Computed values

At the rev-vdW-DF2 level, thallium substituting for aluminum (Tl_{Al}) (4-fold site) in La2Pd4ZnAl3 (space group No. 21) (1/9 substitution) shows a N(E) within ~0.4 eV of EF of 0.659 states/eV per atom. At the WC level, a neutral gallium-on-selenium antisite (Ga_{Se}) in BaCu2GaSe4 (space group No. 121) (cell size N_atoms = 32) shows a N(E) within ~0.4 eV of EF of 0.301 states/eV per atom. At the MS2 level, BaAgO2 (space group No. 123) shows a N(E) within ~0.4 eV of EF of 0.156 states/eV per atom. At the AM05 level, AgPtAu2Al4 (space group P21) shows a N(E) within ~0.4 eV of EF of 0.186 states/eV per atom. At the r²SCAN level, Mg3RuPd2In3 (space group No. 189) shows a N(E) within ~0.4 eV of EF of 0.393 states/eV per atom, a G_VRH of 33.74 GPa, an aggregate Young's modulus Y (VRH) of 90.20 GPa, a C11 of 153.1 GPa, a C12 of 89.16 GPa and a C13 of 69.31 GPa. At the HSE06 level, a neutral titanium monovacancy (V_{Ti}) in Ti2CSb (space group No. 166) (cell size N_atoms = 28) shows a N(E) within ~0.4 eV of EF of 0.519 states/eV per atom. According to mBEEF, Pt5Cu3 (space group P1) has a N(E) within ~0.4 eV of EF of 0.840 states/eV per atom. At the r²SCAN level, rhenium substituting for scandium (Re_{Sc}) in rock-salt scandium nitride (12.5% Re-doped) (remark: doubtful: the cells may be in different spin or electronic states, so their differences needn't come from the stated change) shows a N(E) within ~0.4 eV of EF of 0.255 states/eV per atom. At the LDA level, NbSn2PtTe2Se6 (space group P-1) shows a N(E) within ~0.4 eV of EF of 0.441 states/eV per atom. According to BEEF-vdW, a neutral calcium monovacancy (V_{Ca}) (site 2 of 3) in Ca5Pd4Au (space group No. 123) (cell size N_atoms = 40) has a N(E) within ~0.4 eV of EF of 0.377 states/eV per atom. According to HISS, LaAu5 (space group No. 191) has a N(E) within ~0.4 eV of EF of 0.405 states/eV per atom. At the r2SCAN+SOC level, lead substituting for scandium (Pb_{Sc}) in AlB2-type scandium diboride (6.25% Pb-doped) shows a N(E) within ~0.4 eV of EF of 0.265 states/eV per atom. At the r²SCAN level, cadmium substituting for gallium (Cd_{Ga}) in Mg2PdGa3 (space group No. 194) (1/18 substitution) shows a N(E) within ~0.4 eV of EF of 0.254 states/eV per atom. According to LDA, Ti4N (space group No. 65) has a N(E) within ~0.4 eV of EF of 0.939 states/eV per atom. At the HSE12 level, AgPdZnSi2 (space group No. 5) shows a N(E) within ~0.4 eV of EF of 0.206 states/eV per atom. At the r²SCAN level, Mg2In9Sn (space group P4/mmm) shows a N(E) within ~0.4 eV of EF of 0.410 states/eV per atom. According to HSE06, a neutral cobalt-on-iridium antisite (Co_{Ir}) in Ta4IrCo (space group No. 124) (cell size N_atoms = 24) has a N(E) within ~0.4 eV of EF of 0.662 states/eV per atom. According to HSE06, lithium substituting for magnesium (Li_{Mg}) (8-fold site) in Mg5Au3 (space group No. 193) (1/20 substitution) (remark: doubtful) has a N(E) within ~0.4 eV of EF of 0.269 states/eV per atom. At the r²SCAN level, silicon substituting for gallium (Si_{Ga}) (5-fold site) in ScPdGa4 (space group No. 11) (1/16 substitution) shows a N(E) within ~0.4 eV of EF of 0.281 states/eV per atom. At the HISS level, Ta2Sn3Se10 (space group No. 2) shows a N(E) within ~0.4 eV of EF of 0.161 states/eV per atom. At the r²SCAN level, selenium substituting for tellurium (Se_{Te}) (site 1 of 2) in Sc5BiTe4 (space group No. 12) (1/12 substitution) shows a N(E) within ~0.4 eV of EF of 0.643 states/eV per atom. According to OFR2, a neutral aluminum monovacancy (V_{Al}) in SrZn2AlSi (space group No. 107) (cell size N_atoms = 25) has a N(E) within ~0.4 eV of EF of 0.326 states/eV per atom. At the LDA level, Sr2CaPt7Al2 (space group R-3m) shows a N(E) within ~0.4 eV of EF of 0.402 states/eV per atom. At the r²SCAN level, calcium substituting for strontium (Ca_{Sr}) in SrIrGe2 (space group No. 15) (1/8 substitution) shows a N(E) within ~0.4 eV of EF of 0.437 states/eV per atom. At the HSE06 level, Co substituting for Fe in RuFeSi (space group Cmcm) (25% Co) shows a N(E) within ~0.4 eV of EF of 0.281 states/eV per atom, a near-EF spin polarization of 1.85 %, a total spin magnetic moment of the cell of 12.64 Bohr magnetons and a highest spin moment of any atom of 3.171 Bohr magnetons. According to PBEsol, tellurium substituting for phosphorus (Te_{P}) in BaPt2P (space group No. 141) (1/8 substitution) has a N(E) within ~0.4 eV of EF of 0.325 states/eV per atom. At the PBEsol level, neutral hydrogen in an interstitial position (H_{i}) in TaRhCu4 (space group No. 216) (cell size N_atoms = 24) shows a N(E) within ~0.4 eV of EF of 0.404 states/eV per atom. At the r²SCAN level, Zr2Sn (space group No. 62) shows a N(E) within ~0.4 eV of EF of 0.805 states/eV per atom. At the r²SCAN level, a neutral tantalum monovacancy (V_{Ta}) in Ta2W3C5 (space group No. 38) (cell size N_atoms = 30) shows a N(E) within ~0.4 eV of EF of 0.414 states/eV per atom. At the HSE06+D3(BJ) level, a neutral selenium-on-sulfur antisite (Se_{S}) (site 3 of 3) in MoVS3Se (space group No. 25) (cell size N_atoms = 24) (remark: doubtful: the cells may be in different spin or electronic states, so their differences needn't come from the stated change) shows a N(E) within ~0.4 eV of EF of 0.329 states/eV per atom. At the PBEsol level, Mn4Co8Pb3Sb (space group No. 221) shows a N(E) within ~0.4 eV of EF of 0.465 states/eV per atom, a near-EF spin polarization of 29.26 %, a highest spin moment of any atom of 3.386 Bohr magnetons and an alloy formation enthalpy from the Fm-3m parent compounds MnCo2Pb and MnCo2Sb of -12.42 meV/atom. At the PBEsol level, a neutral Ti-on-Ir antisite in Zr3Ti2Ir3 (space group P63/mcm) (32-atom cell) shows a N(E) within ~0.4 eV of EF of 1.037 states/eV per atom.